Simulation summary

* regular Sn-O bond near the interface of amorphous SiO2 on rutile SnO2(101), 0.8 Å into the rutile SnO2 from interface 1, total charge 0, reaction: Sn-O + H2 → Sn-H + H-O: RPBE + transition-state theory with a kT/h prefactor (remark: one path at one site in one model; the bonds that change differ from those named; not checked against measurements) log10(k_f/s⁻¹) with zero-point energy correction at 125 °C 7.8, log10(k_f/s⁻¹) with zero-point energy correction at 400 °C 10.1, zero-point-corrected log10 of the reverse reaction rate in s⁻¹ at 125 °C -5.5, zero-point-corrected log10 of the reverse reaction rate in s⁻¹ at 400 °C 2.3
* vapor-phase ligand metathesis of AlF₃ with SiH(CH₃)₃ giving AlHF₂ and SiF(CH₃)₃: ωB97X-D3(BJ) 298 K reaction entropy at 1 bar 8.1 J/(mol K), ΔZPE of reaction -4.0 kJ mol⁻¹
* a-InGaZnO (In:Ga:Zn = 1:4:1), Ga atom (bonded to 6 O at 1.90 to 2.21 Å), pristine, quenched model 8: HSE06 on r2SCAN geometries (remark: such values missed their lab check; a learned potential made the glass) gallium-71 quadrupolar coupling C_Q 26.8 MHz
* amorphous SiO2 with 4.1 OH per nm², band of the Si-O stretch of OH bonded to Si (the higher in wavenumber of 2 such; 2 modes per cell) at the reacting site after the step O-H* + Hf(NEtMe)4 → O-Hf(NEtMe)3* + HNEtMe, 1.5 nm² cell: rev-vdW-DF2 (remark: one small patch, and a learned potential made the glass; the product may have lower forms) mean bond length ⟨r⟩ of the stretching bonds 1.621 Å
* HfZrO4 in Pc, Y on Hf's site next to interstitial H, an ordered alloy, in its lowest form at each charge: r2SCAN meta-GGA (remark: not checked against measurements) E(0/2-) - E_VBM 3.19 eV, pressure derivative of the (0/-2) level position above the valence-band maximum 5 meV/GPa, d[E_C − ε(0/-2)]/dP 8 meV/GPa
* Al(N(CH3)2) adsorbed on Al/Cu-terminated η2-CuAl(001) (axes b < c < a): optB88-vdW//rev-vdW-DF2 (remark: the same calculation in rev-vdW-DF2 missed its lab check) formation energy referenced to solid Al and gas-phase CH₄, NH₃ and H₂ 0.42 eV
* uncovered (110) face of molybdenum, band of the C-C stretch of CH2 bonded to C and two Mo (mixed with the wag of CH2 bonded to C and two Mo; one mode per cell) at the reacting site after the step Et* → CH2=CH2* + H* (earlier: Et is adsorbed alone), 1.1 nm² surface cell: DFT (PBEsol) (remark: such values missed their lab check in r2SCAN+rVV10; the product may have lower forms) harmonic wavenumber 962 cm⁻¹
* clean Al(100) + 18.9 Cl/nm², recoil ejection of AlCl2 from the surface, outward-normal kick to AlCl₂ (2× Al-Cl surface bonds, Al at −1.30 Å relative to the highest atom), 1.27 nm² cell area, 0 K, one trajectory, 2.353 eV recoil, fragment comprising the kicked atoms and ligands that remained bound to them, less any that dissociated: r2SCAN molecular dynamics (remark: may be off, as the trajectory didn't conserve energy well) rise of the departing fragment at 845.45 fs 3.51 Å, rise of the departing fragment at 977.91 fs 4.00 Å
* Si–Si bond cleavage in the silicon cluster model SiH(OH)₂-SiH₃ by HF₂⁻ in the presence of NH₄⁺ in aqueous solution, explicit solvation by 3 extra waters, 1 molar etchant in preassociated form, associative channel: ωB97M-V/SMD//B3LYP-D4 (remark: this method missed its lab check) Gibbs free energy barrier at 25 °C (largest rise from the reactants or any preceding minimum) 58.9 kJ mol⁻¹, log10 k (Eyring, per bond, k in s⁻¹, 25 °C, 1 M preassociated etchant) 2.5
* amorphous Ta₂O₅ surface at a coverage of 4.7 OH per nm², surface O atom (bonded to Ta, and to Al of the adsorbate; 1.2 Å below the adsorbate-free surface's top heavy atom) beside the adsorbed product of the step O-H* + O-AlMe2* → (O)2AlMe* + CH4 (earlier: AlMe3 monomer binds at O-H and loses Me as CH4), coverage 0.79 × 10¹⁴ cm⁻²: HSE06 ΔSCF on r2SCAN+rVV10 geometries (remark: its lab check passed, but had no case like this; one small patch, and a learned potential made the glass; the surface is metastable, as it has a lower form; the product may have lower forms) BE(O 1s) relative to E_vac of the surface prior to adsorption (single-line experimental calibration) 534.66 eV, O 1s relative binding energy (substrate line set to zero) -0.65 eV
* SiO₂ on InGaZnO₄ (both amorphous), Zn atom (bonded to 3 O at 1.90 to 2.07 Å and 1 N at 2.00 Å; bonded to the added N; 1.1 Å into the amorphous InGaZnO4 from the interface) at an O vacancy with added N (charge -1; at the interface) in a stack: HSE06 hybrid DFT (remark: one small model of the interface; includes a wider rearrangement of the stack) IAO-derived net atomic charge q(Zn) in the ground state 1.51 e
* the reaction WH2Cp2(g) + 4/3 (CH3)2NNH2(g) → W(s) + 2 cyclo[CH2CH2CH2CHCH](g) + 4/3 CH3NCH2(g) + 2/3 N2(g): rev-vdW-DF2 (remark: this method missed its lab check, putting depositions too far uphill) reaction energy from total electronic energies -1.81 eV, ΔG_rxn (200 °C, each gas at 1 bar) -3.21 eV, ΔG_rxn (300 °C, each gas at 1 bar) -3.50 eV, ΔG_rxn (400 °C, each gas at 1 bar) -3.78 eV
* O vacancy near the amorphous La₂O₃/amorphous HfO₂ interface, 2.3 Å into the amorphous La2O3 from interface 1, total charge +1, reaction: H in the O vacancy → the vacancy + H on a nearby anion: r2SCAN + harmonic transition-state theory (remark: one path at one site in one model; only H's modes are counted; no tunnelling; not checked against measurements) deuterium kinetic isotope effect (k_H/k_D) on the forward rate constant at 125 °C 1.4, deuterium kinetic isotope effect (k_H/k_D) on the forward rate constant at 400 °C 1.4, hydrogen/deuterium rate ratio of the back reaction at 125 °C 3.4, hydrogen/deuterium rate ratio of the back reaction at 400 °C 2.1
* 1L α-In₂Se₃, at +1% biaxial strain, in a form with sixfold metals and the middle anion off-centre, on the polar form's lattice: DFT-LDA (remark: not checked against measurements) total energy minus that of the polar structure 7.87 meV per 5-atom cell
* hydroxylated rutile-SnO₂(110) carrying 4.7 terminal OH nm⁻² and 4.7 bridging OH nm⁻², reaction O-H* + WF6 → O-WF5* + HF (first ligand exchange), 1.29 nm² supercell: ωB97M-V//r2SCAN+rVV10 (remark: not checked against measurements; sensitive to the slab's thickness) reaction energy with both reactants and products at infinite separation -0.21 eV, energy of reaction from isolated reactants to isolated products, at the best site identified -0.56 eV, E(adsorbed products) − E(separated reactants), before desorption -0.81 eV, E_des of the gaseous product 0.61 eV
* amorphous Si₃N₄ surface terminated with 4.3 NH₂ and 4.3 NH groups per nm², band of the antisymmetric N-H stretch of NH2 bonded to Si (the higher in wavenumber of 2 such; one mode per cell) at the reacting site before the step N-H* + HfCl4 → N-HfCl3* + HCl, 1.2 nm² surface cell: r2SCAN+rVV10 (remark: one small patch, and a learned potential made the glass) mean bond length ⟨r⟩ of the stretching bonds 1.011 Å, Cartesian force constant of the bonded pair projected onto the bond axis 41.9 eV/Å²
* Al₂SbAs in P-4m2, rhodium-for-aluminum substitution (Rh_Al), chemically ordered alloy: r2SCAN+rVV10 (remark: the spin is unsure) unpaired-electron count n_unp at a net charge of +2 0.0, unpaired-electron count n_unp at a net charge of +1 1, unpaired-electron count n_unp at a net charge of 0 0.0, unpaired-electron count n_unp at a net charge of -1 1, local magnetic moment on the Rh atom in charge state +1, within its PAW sphere 0.31 Bohr magnetons, local magnetic moment on the Rh atom in charge state -1, within its PAW sphere 0.52 Bohr magnetons
* polar Pca2_1 ZrO₂(001) slab between the (110) faces of two molybdenum electrodes shorted together, 8 cation planes thick, bcc Mo strained to fit the film, abrupt single-domain model, polarization counted from cubic fluorite, polarized from bottom to top, with one O moved from the film's outermost layer into the electrode at the bottom interface, one per 80 Å², neutral cell, planes counted from the interface that the polarization points away from: r2SCAN+rVV10 (remark: not checked against measurements) change in band position relative to the Fermi level in cation plane 1 on introducing the defect 0.07 eV, change in band position relative to the Fermi level in cation plane 2 on introducing the defect 0.02 eV, change in band position relative to the Fermi level in cation plane 3 on introducing the defect 0.02 eV, change in band position relative to the Fermi level in cation plane 4 on introducing the defect 0.02 eV, change in band position relative to the Fermi level in cation plane 5 on introducing the defect 0.01 eV, change in band position relative to the Fermi level in cation plane 6 on introducing the defect 0.00 eV
* MgZn3Se4 in P-43m, Gd on Zn's site, an ordered alloy, with chemical potentials relative to the elements of 0 eV for Gd and 0 eV for Zn: r2SCAN with HSE06 band edges + a hydrogenic model with r2SCAN's band mass (remark: the guest's 4f shell is frozen; not checked against measurements) formation energy at the VBM for charge state 0 -0.71 eV
* InP in F-43m, Mn on In's site at the P core of the 90° Shockley partial, Burgers vector 1/6⟨112⟩, line along ⟨110⟩, glide plane (111), core structure: glide set, with the double-period reconstruction, one defect per 16.7 Å of line: HSE06 on r2SCAN geometries (remark: not checked against measurements) ground-state charge of the core-segregated defect with E_F at the middle of the band gap -1 e, most stable charge state in the bulk with the Fermi level at mid-gap -1 e, (0/-1) transition level above the bulk valence band maximum for the defect in bulk material 0.11 eV
* W₂C in P-31m, antimony diffusing by the vacancy mechanism, substitutional on the W site, paired with a W vacancy, chemical potentials limited by the elemental phases or spontaneous vacancy formation, competing compounds neglected: optB86b-vdW on r2SCAN geometries (remark: the same calculation in r2SCAN missed its lab check; diffusion in real samples may be far faster) W-rich activation energy for diffusion via equilibrium vacancies 3.62 eV, C-rich activation energy for diffusion via equilibrium vacancies 3.54 eV
* N-on-O substitution close to the Al₂O₃/GaN(0001) heterointerface, amorphous Al₂O₃ on GaN(000-1) (N face), interface no. 2, 1.8 Å from the interface into the Al₂O₃, site with 3 Al nearest neighbours: HSE06 hybrid DFT (remark: one site in one model; this method missed its lab check) isotropic HFCC (14N) of the atom with the largest spin population, charge state 0 24.5 MHz
* La-substituted Pbca Hf₀.₅Zr₀.₅O₂ (antipolar orthorhombic), La/(all cations) = 12.5%, compensating O vacancy site fraction = 3.12%, coherent with the (001) plane of the polar phase at -2% biaxial strain, in its own most stable orientation, one SQS supercell (Hf₁₄Zr₁₄La₄O₆₂): r2SCAN+rVV10 (remark: not checked against measurements) min(a_pc, b_pc, c_pc) 5.009 Å, intermediate pseudo-cubic cell parameter 5.182 Å, long-axis lattice parameter of the pseudocubic cell 5.314 Å
* an adatom of Hf on free-standing monolayer 1T-SnS2: rev-vdW-DF2 (remark: depends on the cell's size; at one charge the adatom has sunk in, nearly as a split interstitial; a carrier spreads over the cell; the same atoms are lower as another defect; such values missed their lab check) E(0/-) - E_VBM 2.14 eV, E_CBM - E(0/-) -0.66 eV, (0/-1) transition level referenced to vacuum -4.80 eV
* β-Ga2O3 in C2/m, Ca on Ga's site next to Li on Ga's site, charge -2, spin 1/2, on the Ga site with 4 O at a mean 1.84 Å and the Ga site with 6 O at a mean 2.00 Å, about C1 symmetry, nucleus: Ga with 4 O at 1.78 to 1.89 Å, 3.01 Å from the atom with the most spin: DD-PBE0 on HSE06 geometries (remark: the sign means little, as η is near 1) ⁶⁹Ga nuclear quadrupole coupling eQV_zz/h 25.6 MHz
* a-InGaZnO (In:Ga:Zn = 2:3:1), O atom (bonded to 1 In and 2 Ga at 1.87 to 2.29 Å), pristine, quenched model 5: HSE06 on r2SCAN geometries (remark: such values missed their lab check; a learned potential made the glass) oxygen-17 quadrupolar coupling C_Q 5.89 MHz
* pre-reactive complex for the protonolysis reaction Al(CH₃)(OH)Cl + H₂O → Al(OH)₂Cl + CH₄ in the gas phase, singlet state: ωB97X-D3(BJ) separation of the hydrogen and carbon atoms between which the reaction forms a bond 3.79 Å, bond order (Mayer) of the H–C bond formed on going from reactants to products 0.00
* Al(C₂H₅)₃ on Al/Sc-terminated Al₃Sc(111) with preadsorbed Cp (2.5 nm⁻²), supercell area of 2.03 nm²: r2SCAN+rVV10//rev-vdW-DF2 (remark: the same calculation in rev-vdW-DF2 missed its lab check on clean surfaces; the surface itself rearranges) adsorption energy, with more negative values meaning stronger binding -1.12 eV
* amorphous indium-zinc oxide (5:1 In:Zn), In atom (with a share of the trapped electrons; neighbours O at 2.05, 2.06 and 2.19 Å; nearest metal In at 2.82 Å; 2.88 Å from the defect) at an O vacancy holding one H (charge -1; as H on metal; the missing O was bonded to 3 In; nearest metals In at 1.7 Å, In at 2.0 Å, In at 2.3 Å, In at 2.9 Å and Zn at 3.4 Å): r2SCAN meta-GGA (remark: a learned potential made the glass; the structure isn't a minimum in HSE06; it may ionize in a larger cell; metals trap two of the electrons, and in HSE06 such forms are almost never as stable as charge +1) sphere-projected s population difference for the same atom (defective minus defect-free) 0.16
* a-InGaZnO (In:Ga:Zn = 3:1:1), Ga atom (bonded to 4 O; 1.80 Å from the defect) at an O vacancy (charge +2; the missing O was bonded to 2 In and 1 Ga; nearest metals Ga at 1.8 Å, In at 2.0 Å, In at 2.5 Å, In at 3.4 Å and Zn at 3.5 Å): r2SCAN meta-GGA (remark: not checked against measurements; a learned potential made the glass; includes a lasting rearrangement of the glass; without the cell's charged background, about 0.2 eV higher per unit of positive charge; with the core hole its sign may differ) initial-state Ga 1s binding energy relative to the average for gallium in the defect-free film 0.55 eV, initial-state Ga 1s core-level binding energy shift relative to the same atom in the defect-free structure 0.37 eV
* amorphous Ga-Zn oxide (Ga:Zn = 1:5), Zn atom (bonded to 3 O at 1.86 to 2.02 Å), defect-free, quenched sample 4: HSE06 on r2SCAN geometries (remark: such values missed their lab check; a learned potential made the glass; the sign means little, as η is near 1) zinc-67 quadrupolar coupling C_Q -42.7 MHz
* amorphous Ga-Zn oxide (Ga:Zn = 2:1), O atom (bonded to 2 Ga and 1 Zn; 2.80 Å from the defect) at interstitial H (charge -1; as H on metal; nearest metals Ga at 1.6 Å, Ga at 2.5 Å, Ga at 2.9 Å, Ga at 3.0 Å and Ga at 3.2 Å): r2SCAN meta-GGA (remark: not checked against measurements; a learned potential made the glass; usually not the lowest form at this charge; without the cell's charged background, about 0.2 eV higher per unit of positive charge; with the core hole its sign may differ) initial-state O 1s binding energy relative to the average for oxygen in the defect-free film -0.15 eV, initial-state O 1s core-level binding energy shift relative to the same atom in the defect-free structure 0.01 eV